{"formula": "cuprokalininite (CuCr2S4)", "xc": "r2SCAN", "Cu 3d PDOS at EF (states/eV/Cu atom)": 0.33, "Cr 3d PDOS at EF (states/eV/Cr atom)": 0.21, "S 3p PDOS at EF (states/eV/S atom)": 0.29}